First-principles data

We ran DFT-HSE06 on a nanosheet of WMoS2Se2 (uniaxial strain of +3.2% parallel to the shortest primitive vector, no Poisson relaxation) and found that its ionization potential (IP) is 5.95 eV.
We ran DFT-PBE on a nanosheet of ordered W0.5Mo0.5S2 and found that its ionization potential (IP) is 5.80 eV.
When a nanosheet of tungsten disulfide (ΔL/L0 = +2% along the in-plane direction orthogonal to a shortest lattice vector, other dimensions clamped) is calculated with HSE06@PBE, the ionization potential (IP) is 5.92 eV.
We ran SCAN on a nanosheet of gallium selenide (+0.75% in-plane biaxial strain) and found that its ionization potential (IP) is 5.99 eV.
When a nanosheet of molybdenum diselenide is calculated with DFT-r2SCAN, the ionization potential (IP) is 5.58 eV.
When a sheet of Zr3SSe5 (on the lattice of Pt3SSe5) is calculated with RPBE, the ionization potential (IP) is 5.45 eV.
When a nanosheet of ordered Mg0.5Cd0.5Cl2 is calculated with HSE06@PBE, the ionization potential (IP) is 8.90 eV.
We ran DFT-PBE on a nanosheet of In6Se5S (+2% in-plane biaxial strain) (remark: doubtful) and found that its ionization potential (IP) is 5.87 eV.